DFT results

Task: estimate the PBE result for a neutral N interstitial in HfZrCN (R3m) (28-atom cell, from the pure elements).
Answer: formation energy E$_{f}$ 2.53 eV